{"formula": "WF3", "sg": "R-3c", "xc": "r2SCAN+U", "maximum local moment m_max [μB]": 1.51, "saturation magnetisation μ_0M_s [T]": 0.00, "energy gain of the FM state over the most stable alternative spin configuration [meV per magnetic atom]": -12.5}
{"formula": "Pd3TeO6", "sg": "R-3m", "xc": "HSE06+D3", "calculated band-gap energy [eV]": 2.2}
{"formula": "VBr4", "sg": "P2/m", "xc": "r2SCAN+rVV10", "formation energy per atom [eV per atom]": -0.9}
{"formula": "CuMgI3", "sg": "C222", "xc": "HSE", "calculated band-gap energy [eV]": 3.5}
{"formula": "LiCoAl2", "sg": "Fm-3m", "xc": "r²SCAN", "shear elastic modulus [GPa]": 77, "modulus of elasticity in tension [GPa]": 191}
{"formula": "MnRu2Te", "sg": "Fm-3m", "xc": "r²SCAN", "magnetic moment [μ_B/atom]": 1.2}
{"formula": "WNi4Be", "sg": "C2/m", "xc": "r²SCAN", "formation energy per atom [eV per atom]": -0.1}
{"formula": "W3O2Cl14", "sg": "P-1", "xc": "r2SCAN+D4", "density [g/cm3]": 3.81, "energy relative to the most stable decomposition products [meV/atom]": 16}
{"formula": "Fe3Ni5Si6B2", "sg": "P1", "xc": "r²SCAN", "density [g/cm3]": 6.66, "energy relative to the most stable decomposition products [meV/atom]": 131, "cohesive energy [eV per atom]": 5.12, "density of states at the Fermi energy [per eV per atom]": 0.12}
{"formula": "CaFeO2Cl", "sg": "C2/m", "xc": "r2SCAN+U", "calculated E_g^dir [eV]": 2.74}
{"formula": "NiBe7C2", "sg": "I4/mmm", "xc": "r²SCAN", "formation energy per atom [eV per atom]": -0.2}
{"formula": "LiNiO2", "sg": "C2/m", "experimental value": "LiNiO2 (rhombohedral CsCl2I type, R-3m): density 4.81 g/cm³", "xc": "r2SCAN+U", "density [g/cm3]": 4.84}
{"formula": "Fe3Se4", "sg": "I-42m", "experimental value": "Fe3Se4 (C2/m): formation enthalpy -50.7 kcal/mol (298 K)", "xc": "r²SCAN", "formation energy per atom [eV per atom]": -0.3}
{"formula": "TlSrTaO4", "sg": "Cmc21", "xc": "HSE", "calculated band-gap energy [eV]": 2.6}
{"formula": "(HClO)(Cl2)·H2O", "sg": "Cm", "xc": "rev-vdW-DF2", "calculated band-gap energy [eV]": 2.3}
{"formula": "LiZr3Sb5", "sg": "P63/mcm", "xc": "r²SCAN", "density [g/cm3]": 7.21, "cohesive energy [eV per atom]": 4.02, "density of states at the Fermi energy [per eV per atom]": 0.21}
{"formula": "Ta2PdH2", "sg": "I4/mmm", "xc": "GGA-PBE", "density [g/cm3]": 14.23, "energy relative to the most stable decomposition products [meV/atom]": 30, "cohesive energy [eV per atom]": 5.10, "density of states at the Fermi energy [per eV per atom]": 0.37}
{"formula": "Ca2Fe2O5", "sg": "Pbam", "experimental value": "Ca2Fe2O5 (Pnma): ordered moment 4.5 μB (for Fe, 4.2 K)", "xc": "r2SCAN+U", "maximum local moment m_max [μB]": 3.73, "saturation magnetisation μ_0M_s [T]": 0.00, "energy gain of the FM state over the most stable alternative spin configuration [meV per magnetic atom]": -291}
{"formula": "SnBr2", "sg": "Pnma", "xc": "DD-r2SCANH with spin-orbit coupling", "smallest vertical gap relative to the band gap E_g, both from DD-r2SCANH [eV]": 0.00}
{"formula": "Mn5O8", "sg": "C2/m", "xc": "r²SCAN", "formation energy per atom [eV per atom]": -2.1}
{"formula": "TmZnAsS", "sg": "R-3m", "xc": "r²SCAN", "atomic volume [Å^3/atom]": 21}
{"formula": "LuAlO3", "sg": "R-3c", "experimental value": "LuAlO3 (Pnma): density 8.4 g/cm³ (298 K, Ce-activated)", "xc": "GGA-PBE", "density [g/cm3]": 8.15, "energy relative to the most stable decomposition products [meV/atom]": 79, "cohesive energy [eV per atom]": 6.59}
{"formula": "Hf3Te4S2", "sg": "P3m1", "xc": "r2SCAN+rVV10", "density [g/cm3]": 7.34, "energy relative to the most stable decomposition products [meV/atom]": 23, "cohesive energy [eV per atom]": 5.26, "density of states at the Fermi energy [per eV per atom]": 0.11}
{"formula": "YPaBr8", "sg": "P2/c", "xc": "r2SCAN+rVV10", "calculated band-gap energy [eV]": 2.2}
{"formula": "CsV2HS2", "sg": "P4/mmm", "xc": "r2SCAN+rVV10", "atomic volume [Å^3/atom]": 19}
{"formula": "AsNS2F6", "sg": "C2/m", "xc": "rev-vdW-DF2", "atomic volume [Å^3/atom]": 16}
{"formula": "ScCuIn", "sg": "P-62m", "xc": "r²SCAN", "bulk modulus B_0 [GPa]": 94}
{"formula": "BaAg2PbS3", "sg": "P2/m", "xc": "HSE", "calculated band-gap energy [eV]": 1.8}
{"formula": "Cs2NaIrI6", "sg": "Fm-3m", "xc": "r2SCAN+rVV10", "magnetic moment [μ_B/atom]": 0.0}
{"formula": "Ca2PtSn", "sg": "Fm-3m", "xc": "GGA-PBE", "atomic volume [Å^3/atom]": 25}
{"formula": "full-Heusler Fe2TaAl", "sg": "Fm-3m", "xc": "r2SCAN+rVV10", "formation energy per atom [eV per atom]": -0.3}
{"formula": "Mg(ClO4)2", "sg": "I-4m2", "experimental value": "Mg(ClO4)2 (P21/c): density 2.6 g/cm³ (given as specific gravity)", "xc": "r2SCAN+rVV10", "density [g/cm3]": 2.95, "energy relative to the most stable decomposition products [meV/atom]": 143, "cohesive energy [eV per atom]": 2.99}